Relaxed structures from a DFT study of interstitial H near the interface of SiO2 on Si0.75Ge0.25(110) strained to Si

They can include metastable forms and reference structures, such as a clean host or a free molecule. Learned potentials proposed many of the starting structures, and made any amorphous part.

A periodic cell (Ge24H7O73Si128, charge -1), relaxed in r2SCAN:
232
Lattice="10.8886 0 0 0 11.5491 0 -0.1192 0.8476 31.2664" pbc="T T T"
Si 1.504 4.1 0.537
Si 1.488 0.325 0.615
Si 7.929 2.162 0.635
Si 7.96 6.08 0.644
Si 1.458 7.903 0.649
Si 2.859 6.042 0.675
Si 2.722 9.885 0.701
Si 6.627 0.215 0.847
Si 2.895 2.206 0.765
Si 6.677 4.135 0.838
Si 6.707 8.041 0.84
Si 8.074 9.939 0.802
Si 0.016 4.128 2.449
Si 0.001 0.311 2.501
Si 9.491 2.21 2.453
Si 9.492 6.032 2.467
Ge 0.012 7.959 2.567
Si 9.536 9.932 2.616
Si 4.023 6.056 2.708
Si 3.982 9.913 2.689
Si 5.342 0.256 2.774
Si 4.037 2.188 2.782
Ge 5.395 4.129 2.809
Ge 5.39 8.004 2.789
Si 1.232 0.281 4.538
Si 8.157 2.205 4.462
Si 1.28 4.17 4.484
Si 8.196 6.054 4.494
Si 6.779 0.301 4.607
Ge 2.608 2.21 4.642
Si 2.663 6.058 4.599
Si 1.294 7.954 4.607
Ge 2.639 9.913 4.631
Ge 8.18 9.915 4.597
Si 6.85 4.139 4.656
Si 6.819 7.957 4.667
Si 5.453 0.273 6.548
Si 10.846 0.26 6.506
Ge 9.461 2.185 6.477
Ge -0.025 4.165 6.489
Si 4.075 6.057 6.501
Si 9.489 6.102 6.465
Si 10.857 7.993 6.546
Ge 4.07 2.222 6.587
Si 5.465 4.159 6.553
Si 5.429 7.986 6.566
Si 4.076 9.914 6.557
Si 9.506 9.904 6.574
Ge 8.118 6.079 8.424
Ge 1.338 0.285 8.469
Si 6.784 0.284 8.476
Si 2.696 2.239 8.528
Si 8.12 2.208 8.465
Si 1.328 4.126 8.475
Si 6.767 4.12 8.491
Ge 2.713 6.068 8.472
Si 1.332 8.013 8.473
Si 6.743 8.024 8.521
Si 2.733 9.892 8.496
Si 8.141 9.917 8.491
Si -0.039 0.292 10.437
Ge 5.404 0.289 10.43
Si 9.483 2.209 10.393
Si -0.017 4.108 10.405
Si 4.073 6.108 10.429
Ge 9.534 6.083 10.402
Si 0.01 8.039 10.428
Si 9.508 9.921 10.407
Si 4.006 2.223 10.461
Ge 5.413 4.146 10.458
Si 5.426 8.01 10.476
Si 4.03 9.886 10.463
Si 8.134 2.216 12.327
Si 1.317 4.129 12.345
Si 2.675 2.213 12.393
Si 6.778 4.117 12.413
Ge 2.676 6.091 12.354
Ge 8.128 6.079 12.392
Si 1.301 8.044 12.403
Si 6.74 8.02 12.435
Si 2.701 9.922 12.411
Ge 8.158 9.926 12.378
Si 1.339 11.831 12.359
Si 6.77 11.86 12.385
Si 4.053 2.186 14.3
Ge 9.517 2.254 14.267
Si 5.419 4.093 14.33
Si 0.008 4.188 14.29
Ge 4.103 6.097 14.333
Si 9.531 6.097 14.313
Si 5.415 11.836 14.296
Si -0.029 8.016 14.356
Si 5.427 8.065 14.398
Si 4.02 9.944 14.379
Si 9.48 9.9 14.367
Ge 0.013 11.814 14.352
Si 1.472 4.141 16.137
Ge 8.075 6.083 16.203
Si 8.049 9.964 16.229
Si 2.775 2.2 16.263
Ge 8.177 2.19 16.273
Si 6.744 4.111 16.26
Si 2.735 6.083 16.271
Si 1.362 11.871 16.336
Si 6.684 11.858 16.259
Ge 1.318 8.031 16.361
Si 6.693 8.052 16.399
Si 2.75 9.966 16.395
Si 0.2 4.23 18.051
Si 9.529 5.983 18.056
Si 9.372 10.027 18.145
Si 4.118 2.217 18.198
Si 9.672 2.366 18.168
Si 5.438 4.15 18.221
Si 4.068 6.055 18.2
Si 10.651 8.032 18.24
Si -0.042 11.845 18.259
Si 5.284 8.034 18.386
Si 4.1 10.14 18.374
Si 5.668 12.004 18.414
H 6.845 1.41 18.663
H 3.162 2.257 19.35
O 8.733 2.84 19.44
O 8.631 5.572 19.388
O 1.061 4.368 19.473
O 8.435 10.192 19.492
O 6.417 4.151 19.564
O 3.128 6.021 19.559
O 0.823 11.609 19.644
O 3.117 10.321 19.716
O 6.115 7.71 19.818
Si 7.985 4.186 19.94
O 6.005 11.243 19.908
Si 1.932 5.366 20.41
Si 0.291 7.952 20.515
Si 1.785 10.673 20.557
Si 7.371 10.735 20.572
O 1.024 6.572 20.994
O 1.098 9.275 21.001
H 9.864 7.981 21.191
Si 6.177 8.099 21.377
O 8.217 4.184 21.518
O 6.975 9.489 21.528
O 8.045 11.879 21.51
O 2.531 4.541 21.661
O 1.987 11.472 21.946
O 4.681 8.241 22.011
O 6.945 7.054 22.386
O 3.112 2.123 22.591
O 4.981 3.988 22.595
Si 3.378 3.711 22.727
Si 7.701 0.811 23.011
O 6.598 1.983 23.045
Si 8.738 4.578 22.968
O 9.214 6.13 23.095
Si 2.114 0.982 23.15
O 9.992 3.684 23.426
Si 8.084 7.205 23.546
Si 6.099 3.398 23.626
Si 4.467 8.338 23.611
O 0.733 1.667 23.654
O 8.43 8.787 23.73
O 9.047 1.252 23.765
O 7.051 11.135 23.813
O 7.41 4.316 23.884
O 3.217 9.275 23.977
Si 10.226 2.264 24.169
O 4.122 6.863 24.214
O 2.944 4.078 24.259
O 5.826 8.91 24.295
Si 7.248 9.678 24.432
O 2.723 11.781 24.462
H 0.409 9.217 24.658
O 0.803 10.074 24.832
Si 2.404 10.271 24.96
O 5.338 3.268 25.064
O 7.784 6.788 25.104
Si 3.89 3.807 25.554
Si 3.606 6.698 25.743
O 10.128 2.518 25.779
O 2.001 6.962 25.839
O 7.607 9.905 25.997
O 10.283 7.151 26.117
O 3.994 5.236 26.32
Si 8.813 6.458 26.307
O 9.097 4.869 26.363
O 3.24 2.692 26.511
O 2.87 10.029 26.502
H 6.678 12.248 26.481
O 4.362 7.84 26.59
Si 0.801 7.032 26.916
Si 9.477 3.415 26.956
Si 6.774 10.884 26.999
O 5.313 10.267 27.201
Si 4.069 9.273 27.282
O 8.136 2.787 27.627
O 8.167 7.037 27.666
O 1.377 1.306 27.788
Si 2.65 2.282 27.941
O 0.875 5.746 27.869
O 1.007 8.295 27.892
O 10.49 3.557 28.217
O 7.475 10.893 28.458
O 9.867 12.033 28.545
O 2.182 3.627 28.723
O 9.68 9.432 28.71
O 3.745 1.486 28.834
Si 0.796 4.458 28.817
O 3.847 8.886 28.845
O 7.381 4.95 28.928
Si 7.458 3.351 28.988
Si 7.431 6.549 29.008
Si 0.541 12.125 28.957
O 5.933 2.84 29.071
O 5.925 7.15 29.085
Si 0.354 9.182 29.055
O 1.112 10.615 29.123
Si 8.934 10.819 29.095
Si 4.765 7.994 29.846
Si 4.803 2.064 29.91
O 8.31 2.91 30.308
O 8.319 6.978 30.307
O 0.661 1.334 30.386
O 0.549 4.874 30.362
O 0.474 8.516 30.521
O 3.784 6.983 30.651
O 8.871 10.913 30.703
O 5.519 0.904 30.777
H 3.546 10.751 30.826
O 3.999 3.051 30.91
O 5.511 9.009 30.857
H 5.588 5.034 30.984

A periodic cell (Ge24H7O73Si128, net moment 1 μB), relaxed in r2SCAN:
232
Lattice="10.8886 0 0 0 11.5491 0 -0.1192 0.8476 31.2664" pbc="T T T"
Si 1.508 4.094 0.542
Si 1.496 0.324 0.616
Si 7.937 2.159 0.629
Si 7.967 6.077 0.641
Si 1.463 7.901 0.649
Si 2.861 6.036 0.675
Si 2.728 9.882 0.7
Si 6.636 0.214 0.85
Si 2.903 2.204 0.77
Si 6.685 4.132 0.835
Si 6.714 8.036 0.842
Si 8.079 9.935 0.803
Si 0.007 0.302 2.502
Si 9.497 2.201 2.453
Si 0.021 4.118 2.454
Si 9.499 6.023 2.466
Ge 0.018 7.95 2.568
Si 9.543 9.924 2.618
Si 4.028 6.047 2.708
Si 3.99 9.905 2.689
Si 5.35 0.247 2.779
Si 4.046 2.18 2.786
Ge 5.402 4.121 2.806
Ge 5.395 7.994 2.791
Si 1.239 0.268 4.539
Si 8.162 2.192 4.462
Si 1.286 4.157 4.488
Si 8.202 6.041 4.493
Si 6.786 0.287 4.614
Ge 2.614 2.196 4.644
Si 2.668 6.045 4.601
Si 1.3 7.942 4.607
Ge 2.646 9.9 4.631
Ge 8.185 9.902 4.598
Si 6.857 4.127 4.653
Si 6.825 7.944 4.668
Si 10.851 0.242 6.506
Ge 9.467 2.167 6.478
Ge -0.019 4.147 6.494
Si 5.469 4.141 6.548
Si 4.08 6.039 6.502
Si 9.498 6.084 6.463
Si -0.026 7.977 6.546
Si 5.458 0.255 6.557
Ge 4.076 2.204 6.589
Si 5.434 7.968 6.567
Si 4.082 9.896 6.556
Si 9.511 9.886 6.577
Ge 8.123 6.057 8.419
Ge 1.345 0.263 8.468
Si 6.789 0.263 8.488
Si 2.702 2.216 8.53
Si 8.126 2.186 8.467
Si 1.335 4.103 8.481
Si 6.774 4.098 8.483
Ge 2.718 6.046 8.472
Si 1.339 7.993 8.472
Si 6.748 8.002 8.522
Si 2.74 9.871 8.494
Si 8.144 9.895 8.494
Si 9.488 2.183 10.395
Si -0.012 4.082 10.412
Ge 5.417 4.119 10.447
Si 4.077 6.081 10.43
Ge 9.544 6.057 10.392
Si 0.013 8.015 10.422
Si 9.511 9.897 10.411
Si -0.034 11.816 10.435
Ge 5.409 11.812 10.447
Si 4.012 2.197 10.466
Si 5.431 7.983 10.478
Si 4.037 9.86 10.463
Si 8.14 2.187 12.332
Si 2.676 2.184 12.396
Si 1.317 4.098 12.358
Si 6.788 4.09 12.394
Ge 8.139 6.048 12.379
Ge 2.673 6.062 12.351
Si 1.301 8.014 12.396
Si 6.75 7.987 12.434
Si 2.701 9.892 12.404
Ge 8.166 9.897 12.388
Si 1.342 11.801 12.359
Si 6.777 11.832 12.408
Si 4.056 2.173 14.303
Ge 9.527 2.219 14.272
Si 5.42 4.076 14.296
Si 0.015 4.152 14.312
Ge 4.094 6.064 14.331
Si 9.532 6.06 14.306
Si -0.026 7.974 14.348
Si 5.401 11.811 14.319
Si 5.429 8.027 14.391
Si 4.03 9.905 14.365
Si 9.492 9.865 14.378
Ge 0.023 11.783 14.357
Ge 8.15 2.188 16.247
Si 1.443 4.081 16.186
Si 6.734 4.102 16.219
Ge 8.081 6.063 16.194
Si 2.796 2.171 16.277
Si 2.741 6.007 16.287
Ge 1.327 7.958 16.343
Si 2.719 9.9 16.348
Si 8.08 9.917 16.259
Si 1.391 11.84 16.328
Si 6.721 11.814 16.256
Si 6.693 8.024 16.392
Si 0.161 4.264 18.104
Si 9.513 6.039 18.059
Si 4.137 2.175 18.231
Si 5.501 4.083 18.21
Si 4.072 5.96 18.224
Si 10.71 8.021 18.233
Si 9.424 9.993 18.161
Si 5.414 11.749 18.228
Si 0.024 11.819 18.238
Si 9.238 1.924 18.352
Si 5.299 7.931 18.378
Si 3.973 9.932 18.362
H 8.159 1.085 18.919
H 3.211 2.203 19.404
O 9.146 3.211 19.399
O 8.579 5.777 19.407
O 6.575 4.02 19.473
O 1.042 4.377 19.497
O 8.519 10.107 19.543
O 3.148 5.958 19.587
O 0.877 11.614 19.631
O 6.277 11.58 19.622
O 3.098 10.22 19.745
O 6.099 7.673 19.82
Si 8.089 4.327 19.936
Si 1.931 5.354 20.449
Si 0.28 7.942 20.528
Si 7.415 10.821 20.48
Si 1.774 10.655 20.586
O 1.048 6.585 21.01
O 1.031 9.291 21.03
H 9.835 7.936 21.158
Si 6.131 8.163 21.357
O 6.742 9.656 21.377
O 8.224 4.275 21.514
O 8.062 11.907 21.492
O 2.499 4.517 21.694
O 2.01 11.476 21.948
O 4.643 8.221 22.012
O 6.988 7.176 22.34
O 3.135 2.115 22.609
O 4.973 4.013 22.589
Si 3.377 3.707 22.755
Si 7.707 0.847 22.995
O 6.634 2.046 23
Si 8.741 4.639 22.981
O 9.221 6.191 23.092
Si 2.115 0.988 23.161
O 9.978 3.714 23.415
Si 8.103 7.288 23.53
O 0.733 1.699 23.625
Si 6.106 3.438 23.615
Si 4.449 8.345 23.617
O 9.058 1.267 23.747
O 8.414 8.882 23.685
O 7.016 11.188 23.784
O 7.397 4.384 23.871
O 3.196 9.278 23.981
Si 10.228 2.292 24.157
O 4.132 6.869 24.226
O 2.95 4.074 24.283
O 5.815 8.948 24.262
Si 7.223 9.738 24.42
O 2.699 11.78 24.473
H 0.358 9.232 24.847
O 0.785 10.091 24.836
Si 2.385 10.269 24.976
O 5.354 3.276 25.051
O 7.811 6.871 25.088
Si 3.91 3.808 25.571
O 10.128 2.547 25.763
Si 3.624 6.703 25.76
O 2.019 6.961 25.859
O 7.586 9.959 25.98
O 10.3 7.172 26.121
O 9.09 4.896 26.335
O 4.021 5.24 26.329
Si 8.822 6.491 26.3
H 6.652 0.736 26.506
O 3.272 2.689 26.525
O 2.865 10.02 26.51
O 4.384 7.853 26.591
Si 9.473 3.445 26.942
Si 0.814 7.042 26.931
Si 6.76 10.917 27.01
O 5.303 10.288 27.211
Si 4.072 9.278 27.293
O 8.136 2.808 27.612
O 8.167 7.051 27.661
O 1.38 1.315 27.789
O 0.876 5.765 27.892
O 1.017 8.314 27.893
Si 2.656 2.286 27.95
O 10.488 3.58 28.201
O 7.479 10.904 28.459
O 9.87 12.044 28.549
O 2.183 3.636 28.719
O 9.685 9.443 28.706
O 3.744 1.488 28.849
Si 0.796 4.463 28.822
O 7.386 4.957 28.922
O 3.849 8.883 28.852
Si 7.461 3.358 28.982
Si 7.436 6.555 29.005
Si 0.544 12.135 28.96
O 5.938 2.841 29.069
O 5.929 7.154 29.085
Si 0.358 9.193 29.06
O 1.115 10.626 29.131
Si 8.938 10.828 29.095
Si 4.809 2.068 29.917
Si 4.769 7.991 29.852
O 8.314 2.913 30.301
O 8.326 6.98 30.304
O 0.667 1.345 30.389
O 0.547 4.862 30.371
O 0.474 8.521 30.523
O 3.789 6.976 30.654
O 8.875 10.913 30.704
O 5.525 0.907 30.783
H 3.556 10.747 30.829
O 4.008 3.057 30.917
O 5.514 9.006 30.864
H 5.595 5.032 30.982

A periodic cell (Ge24H7O73Si128, net moment 1 μB), relaxed in r2SCAN:
232
Lattice="10.8886 0 0 0 11.5491 0 -0.1192 0.8476 31.2664" pbc="T T T"
Si 1.493 4.09 0.527
Si 1.485 0.321 0.613
Si 7.928 2.159 0.631
Si 7.96 6.076 0.643
Si 2.85 6.035 0.665
Si 1.453 7.899 0.654
Si 2.718 9.88 0.701
Si 2.89 2.202 0.766
Si 6.676 4.132 0.838
Si 6.708 8.037 0.843
Si 8.07 9.936 0.803
Si 6.627 0.214 0.852
Si 0.015 4.123 2.448
Si 0 0.307 2.501
Si 9.49 2.205 2.452
Si 9.492 6.027 2.468
Ge 0.011 7.954 2.574
Si 9.537 9.928 2.616
Si 4.018 6.049 2.701
Si 3.982 9.908 2.689
Si 5.34 0.252 2.78
Si 4.036 2.184 2.782
Ge 5.394 4.125 2.808
Ge 5.386 7.997 2.79
Si 1.234 0.277 4.538
Si 8.156 2.2 4.461
Si 1.281 4.165 4.483
Si 8.195 6.049 4.494
Si 6.779 0.296 4.613
Ge 2.609 2.205 4.643
Si 2.664 6.052 4.597
Si 1.296 7.95 4.61
Ge 2.64 9.908 4.633
Ge 8.179 9.91 4.596
Si 6.85 4.134 4.655
Si 6.818 7.951 4.667
Si 10.847 0.254 6.504
Ge 9.463 2.179 6.474
Ge -0.023 4.159 6.489
Si 4.077 6.052 6.499
Si 9.493 6.096 6.465
Si 10.859 7.989 6.548
Si 5.455 0.267 6.558
Ge 4.072 2.217 6.588
Si 5.466 4.153 6.553
Si 5.431 7.981 6.567
Si 4.079 9.908 6.559
Si 9.508 9.899 6.574
Ge 8.122 6.074 8.424
Ge 1.342 0.28 8.466
Si 6.789 0.279 8.487
Si 2.7 2.233 8.53
Si 8.124 2.202 8.463
Si 1.332 4.12 8.474
Si 6.773 4.114 8.489
Ge 2.715 6.063 8.469
Si 1.335 8.009 8.475
Si 6.748 8.019 8.521
Si 2.736 9.887 8.498
Si 8.144 9.911 8.493
Si -0.034 0.287 10.434
Ge 5.408 0.283 10.446
Si 9.489 2.204 10.389
Si -0.011 4.103 10.405
Si 4.079 6.103 10.423
Ge 9.541 6.077 10.4
Si 0.016 8.034 10.43
Si 9.513 9.917 10.409
Si 4.012 2.218 10.465
Ge 5.416 4.141 10.455
Si 5.431 8.004 10.476
Si 4.037 9.88 10.466
Si 8.137 2.214 12.321
Si 1.329 4.126 12.343
Ge 2.686 6.087 12.348
Si 2.683 2.207 12.398
Si 6.782 4.112 12.409
Ge 8.134 6.072 12.388
Si 1.309 8.037 12.404
Si 6.746 8.013 12.436
Si 2.709 9.917 12.415
Ge 8.162 9.92 12.381
Si 1.348 11.824 12.354
Si 6.777 11.856 12.406
Ge 9.54 2.257 14.242
Si 4.058 2.191 14.312
Si 5.428 4.092 14.33
Si 0.026 4.188 14.287
Ge 4.109 6.092 14.329
Si 9.531 6.086 14.313
Ge 0.014 11.808 14.338
Si 5.418 11.842 14.329
Si -0.03 8.004 14.35
Si 5.434 8.057 14.401
Si 4.032 9.939 14.386
Si 9.488 9.891 14.367
Si 1.471 4.141 16.149
Ge 8.088 6.066 16.215
Si 6.774 11.849 16.243
Si 2.768 2.192 16.267
Ge 8.228 2.213 16.258
Si 6.745 4.1 16.264
Si 2.74 6.076 16.264
Si 8.091 9.93 16.258
Si 1.337 11.879 16.333
Ge 1.307 8.007 16.363
Si 6.709 8.036 16.396
Si 2.707 9.967 16.369
Si 0.213 4.239 18.068
Si 9.532 5.982 18.075
Si 4.072 2.219 18.23
Si 9.694 2.377 18.182
Si 5.442 4.142 18.229
Si 4.047 6.036 18.204
Si 9.408 10.005 18.176
Si 10.675 8.015 18.26
Si -0.037 11.847 18.271
Si 5.838 0.676 18.366
Si 5.319 7.982 18.383
Si 4.019 10.001 18.351
H 6.887 1.652 18.78
H 3.169 2.202 19.418
O 8.74 2.856 19.441
O 8.625 5.583 19.402
O 1.079 4.369 19.485
O 8.496 10.14 19.547
O 6.418 4.15 19.568
O 3.13 6.025 19.572
O 6.042 11.139 19.622
O 0.865 11.614 19.633
O 3.181 10.377 19.718
O 6.108 7.68 19.824
Si 7.987 4.196 19.955
Si 1.939 5.367 20.435
Si 0.323 7.962 20.536
Si 7.338 10.709 20.507
Si 1.82 10.695 20.565
O 1.031 6.573 21.014
O 1.18 9.271 20.969
H 9.908 8.037 21.226
Si 6.132 8.087 21.386
O 7.878 11.932 21.414
O 8.211 4.182 21.529
O 6.847 9.53 21.485
O 2.536 4.541 21.678
O 2.018 11.496 21.942
O 4.634 8.199 22.011
O 6.942 7.073 22.376
O 3.129 2.135 22.614
O 4.981 4.024 22.617
Si 3.383 3.726 22.76
Si 7.66 0.835 22.957
Si 8.742 4.593 22.975
O 6.569 2.009 23.055
O 9.209 6.15 23.073
Si 2.124 0.996 23.165
O 10.005 3.707 23.419
Si 8.084 7.223 23.54
O 9.059 1.266 23.614
O 0.734 1.677 23.643
Si 6.096 3.428 23.649
Si 4.44 8.331 23.618
O 8.409 8.812 23.694
O 7.059 11.15 23.775
O 7.418 4.332 23.894
O 3.194 9.273 23.977
Si 10.211 2.265 24.13
O 4.116 6.859 24.233
O 2.942 4.088 24.286
O 5.809 8.929 24.257
Si 7.231 9.697 24.411
O 2.717 11.777 24.467
H 0.355 9.242 24.84
O 0.785 10.1 24.815
Si 2.385 10.27 24.969
O 5.342 3.294 25.085
O 7.795 6.81 25.097
Si 3.889 3.816 25.583
O 10.056 2.483 25.74
Si 3.606 6.703 25.767
O 2.003 6.968 25.861
O 7.584 9.921 25.974
O 10.286 7.154 26.119
O 9.098 4.866 26.341
O 3.991 5.244 26.35
Si 8.817 6.458 26.305
O 3.245 2.686 26.522
O 2.848 10.014 26.507
H 6.679 12.265 26.472
O 4.374 7.854 26.59
Si 9.457 3.404 26.933
Si 0.797 7.026 26.933
Si 6.762 10.9 26.989
O 5.292 10.297 27.18
Si 4.065 9.283 27.285
O 8.118 2.791 27.619
O 8.165 7.029 27.663
O 1.375 1.293 27.787
O 0.861 5.736 27.878
O 0.996 8.289 27.909
Si 2.646 2.27 27.95
O 10.492 3.535 28.177
O 7.466 10.891 28.445
O 9.859 12.03 28.541
O 2.172 3.616 28.726
O 9.667 9.43 28.71
O 3.739 1.476 28.845
Si 0.781 4.437 28.812
O 3.853 8.896 28.847
O 7.371 4.949 28.927
Si 7.448 3.35 28.986
Si 7.428 6.547 29.007
Si 0.532 12.12 28.958
O 5.926 2.834 29.073
O 5.924 7.155 29.083
Si 0.339 9.179 29.067
O 1.1 10.609 29.131
Si 8.922 10.819 29.09
Si 4.764 7.995 29.847
Si 4.799 2.059 29.917
O 8.306 2.909 30.303
O 8.318 6.974 30.306
O 0.654 1.332 30.385
O 0.526 4.846 30.359
O 0.452 8.517 30.536
O 3.777 6.984 30.644
O 8.856 10.915 30.697
O 5.516 0.901 30.786
H 3.546 10.744 30.829
O 3.997 3.049 30.914
O 5.509 9.006 30.864
H 5.583 5.034 30.987

A periodic cell (Ge24H7O73Si128, net moment 1 μB), relaxed in r2SCAN:
232
Lattice="10.8886 0 0 0 11.5491 0 -0.1192 0.8476 31.2664" pbc="T T T"
Si 1.507 4.1 0.538
Si 1.493 0.328 0.613
Si 7.935 2.162 0.622
Si 7.966 6.08 0.633
Si 1.462 7.904 0.648
Si 2.861 6.041 0.671
Si 2.725 9.886 0.697
Si 6.634 0.216 0.841
Si 2.9 2.207 0.763
Si 6.683 4.135 0.829
Si 6.712 8.038 0.84
Si 8.076 9.937 0.801
Si 9.495 2.204 2.447
Si 0.02 4.122 2.449
Si 0.005 0.306 2.5
Si 9.497 6.026 2.461
Ge 0.016 7.953 2.566
Si 9.541 9.927 2.615
Si 4.028 6.049 2.705
Si 3.988 9.908 2.686
Si 5.348 0.25 2.771
Si 4.044 2.183 2.78
Ge 5.402 4.123 2.801
Ge 5.393 7.997 2.789
Si 1.237 0.272 4.537
Si 8.161 2.195 4.457
Si 1.284 4.16 4.483
Si 8.2 6.045 4.488
Si 6.785 0.291 4.605
Ge 2.612 2.2 4.638
Si 6.856 4.129 4.648
Si 2.667 6.047 4.596
Si 1.299 7.945 4.603
Ge 2.644 9.904 4.628
Ge 8.184 9.905 4.595
Si 6.823 7.947 4.665
Si 10.849 0.245 6.504
Si 5.457 0.258 6.547
Ge 9.465 2.17 6.474
Si 5.469 4.143 6.543
Ge -0.021 4.15 6.488
Si 4.08 6.042 6.497
Si 9.495 6.088 6.46
Si 10.862 7.98 6.542
Ge 4.074 2.208 6.582
Si 5.432 7.972 6.564
Si 4.08 9.899 6.554
Si 9.511 9.889 6.573
Ge 8.121 6.061 8.417
Ge 1.343 0.267 8.466
Si 6.79 0.265 8.475
Si 2.701 2.22 8.524
Si 8.125 2.189 8.465
Si 1.333 4.106 8.474
Si 6.773 4.1 8.478
Ge 2.717 6.048 8.467
Si 1.338 7.994 8.468
Si 6.745 8.005 8.519
Si 2.737 9.874 8.494
Si 8.143 9.897 8.49
Si 9.487 2.185 10.398
Si -0.014 4.083 10.405
Ge 5.417 4.122 10.442
Si 4.074 6.081 10.425
Ge 9.542 6.059 10.391
Si 0.015 8.015 10.42
Si 9.514 9.898 10.405
Si -0.036 11.819 10.434
Ge 5.406 11.814 10.427
Si 4.01 2.2 10.458
Si 5.427 7.985 10.475
Si 4.032 9.864 10.464
Si 8.136 2.189 12.337
Ge 2.671 6.058 12.348
Si 2.676 2.184 12.39
Si 1.309 4.092 12.352
Si 6.786 4.093 12.39
Ge 8.14 6.05 12.381
Si 1.305 8.013 12.394
Si 6.751 7.99 12.427
Si 2.696 9.895 12.41
Ge 8.171 9.894 12.38
Si 1.334 11.808 12.362
Si 6.782 11.828 12.376
Si 4.061 2.166 14.292
Ge 9.51 2.212 14.293
Si 0.007 4.149 14.31
Si 5.423 4.075 14.293
Ge 4.105 6.07 14.322
Si 9.536 6.064 14.307
Si 5.405 11.805 14.272
Si -0.014 7.973 14.35
Si 5.438 8.03 14.388
Si 4.025 9.904 14.376
Si 9.497 9.855 14.37
Ge 0.013 11.779 14.365
Si 1.488 4.106 16.142
Si 6.72 4.124 16.226
Ge 8.099 6.052 16.205
Si 6.714 11.751 16.202
Si 2.792 2.165 16.257
Si 2.761 6.036 16.274
Si 8.098 9.889 16.257
Si 1.37 11.844 16.34
Ge 1.325 7.967 16.359
Si 6.706 8.008 16.388
Si 2.724 9.915 16.377
Ge 8.088 2.171 16.485
H 7.314 1.987 17.931
Si 0.245 4.227 18.065
Si 9.55 5.957 18.061
Si 4.144 2.17 18.197
Si 5.472 4.102 18.215
Si 4.066 5.985 18.225
Si 9.423 9.981 18.176
Si 5.45 11.763 18.189
Si 9.761 2.357 18.252
Si 10.693 7.991 18.252
Si -0.006 11.813 18.273
Si 5.314 7.938 18.37
Si 4.004 9.95 18.391
H 3.228 2.159 19.378
O 8.658 5.545 19.391
O 6.488 4.059 19.519
O 1.106 4.372 19.479
O 6.436 11.691 19.512
O 8.863 2.826 19.556
O 3.139 6.036 19.587
O 8.548 10.1 19.573
O 0.882 11.569 19.637
O 6.126 7.672 19.805
O 3.131 10.226 19.776
Si 8.035 4.163 19.97
Si 1.951 5.367 20.444
Si 0.286 7.929 20.545
Si 7.432 10.854 20.463
Si 1.79 10.637 20.603
O 1.029 6.559 21.027
O 1.067 9.261 21.045
H 9.842 7.945 21.177
Si 6.129 8.188 21.334
O 6.667 9.714 21.319
O 8.172 4.234 21.55
O 8.077 11.909 21.503
O 2.546 4.531 21.678
O 4.645 8.215 22.002
O 2.007 11.474 21.958
O 7.01 7.22 22.312
O 3.141 2.119 22.598
O 4.993 4.01 22.605
Si 3.397 3.709 22.75
Si 7.721 0.846 23.005
O 6.645 2.041 23.024
Si 8.729 4.628 22.991
O 9.212 6.181 23.074
Si 2.123 0.995 23.163
O 9.981 3.715 23.416
Si 8.115 7.299 23.511
O 0.745 1.709 23.632
Si 6.116 3.432 23.639
Si 4.458 8.345 23.608
O 8.431 8.893 23.673
O 9.072 1.263 23.759
O 7.027 11.184 23.787
O 7.404 4.379 23.913
O 3.214 9.287 23.975
Si 10.236 2.296 24.161
O 4.135 6.872 24.221
O 5.83 8.941 24.248
O 2.954 4.075 24.275
Si 7.235 9.734 24.419
O 2.712 11.789 24.474
H 0.374 9.233 24.819
O 0.796 10.094 24.817
Si 2.396 10.275 24.968
O 5.349 3.268 25.068
O 7.821 6.885 25.072
Si 3.904 3.81 25.571
O 10.136 2.557 25.767
Si 3.624 6.708 25.754
O 2.019 6.971 25.851
O 7.593 9.947 25.981
O 10.302 7.182 26.119
O 9.093 4.907 26.331
O 4.016 5.245 26.325
Si 8.823 6.501 26.29
H 6.674 0.732 26.503
O 3.253 2.697 26.524
O 2.863 10.021 26.505
O 4.386 7.856 26.586
Si 9.473 3.455 26.94
Si 0.816 7.048 26.927
Si 6.766 10.912 27.005
O 5.303 10.295 27.193
Si 4.073 9.283 27.285
O 8.133 2.817 27.604
O 8.159 7.057 27.65
O 1.371 1.318 27.791
O 0.881 5.766 27.883
O 1.021 8.315 27.894
Si 2.647 2.289 27.951
O 10.481 3.591 28.204
O 7.474 10.891 28.459
O 9.862 12.041 28.547
O 2.176 3.637 28.726
O 9.685 9.439 28.704
O 3.739 1.491 28.844
Si 0.793 4.471 28.821
O 3.853 8.893 28.846
O 7.382 4.963 28.917
Si 7.457 3.363 28.974
Si 7.433 6.561 28.997
Si 0.535 12.136 28.961
O 5.934 2.845 29.061
O 5.927 7.16 29.081
Si 0.359 9.194 29.058
O 1.111 10.628 29.131
Si 8.935 10.822 29.094
Si 4.767 7.998 29.847
Si 4.807 2.071 29.909
O 8.31 2.917 30.293
O 8.324 6.986 30.297
O 0.656 1.345 30.39
O 0.544 4.876 30.368
O 0.474 8.522 30.523
O 3.785 6.985 30.648
O 8.874 10.908 30.703
O 5.525 0.909 30.773
H 3.554 10.75 30.826
O 4.008 3.058 30.913
O 5.512 9.01 30.862
H 5.591 5.035 30.977
